MgAgSn [#139], Va(Sn)^{×}, 30-atom simulation cell, with respect to the elemental phases
functional: DFT (r2SCAN)
formation energy: 0.55 eV

BaRhIrSn2 [#129], Ir(Rh)^{×}, 30-atom simulation cell, with respect to the elemental phases
functional: DFT (r2SCAN)
formation energy: 0.44 eV

PdAgS4 [P2/c], neutral S-on-Pd antisite, 24-atom cell, from the pure elements
functional: DFT (PBEsol)
remark: doubtful: the cell's symmetry or starting geometry may have kept it from a lower structure
formation energy: 1.51 eV

Ba3Nb4O12 [#229], Ba(Nb)^{×}, 38-atom simulation cell, with respect to the elemental phases
functional: r²SCAN-L
remark: doubtful: it includes the strain energy of another functional's geometry
formation energy: 0.42 eV

Ca2PtAl3 [#166], Ca(Al)^{×}, 24-atom simulation cell, with respect to the elemental phases
functional: MS-B86bl
remark: doubtful: it includes the strain energy of another functional's geometry
formation energy: 2.18 eV

Sc2ZrO [#65], Va(Sc)^{×}, 36-atom simulation cell, with respect to the elemental phases
functional: DFT (PBEsol)
formation energy: 2.25 eV

Mg3ZrAu2 [#26], Zr(Mg)^{×} (next to 5 Au, 4 Mg and 4 Zr), 24-atom simulation cell, with respect to the elemental phases
functional: PET-OMat-S (machine-learned potential)
formation energy: 0.43 eV

Ti10Ga3As3 [#189], Ti(i)^{×}, 48-atom simulation cell, with respect to the elemental phases
functional: PET-OMat-S (machine-learned potential)
formation energy: 2.15 eV

silicon ditelluride [#15], Li(i)^{×}, tellurium-rich, 36 atoms/cell
functional: r²SCAN+D3(BJ)
remark: doubtful
formation energy: -1.28 eV

Ti5Cu3Al2 [P3m1], neutral Al-on-Ti antisite (site 2 of 5), 40-atom cell, from the pure elements
functional: MACE-MPA-0 (machine-learned potential)
formation energy: -1.14 eV

LaZnGa3 [P-1], neutral La-on-Zn antisite, 30-atom cell, from the pure elements
functional: hybrid DFT (HSE06)
remark: doubtful: it includes the strain energy of another functional's geometry
formation energy: 0.43 eV

ordered In0.875Ga0.125Se0.75S0.25 [#1], Va(In)^{×} (site 5 of 7), 32-atom simulation cell, with respect to the elemental phases
functional: DFT (LDA)
remark: doubtful: it includes the strain energy of another functional's geometry
formation energy: 2.32 eV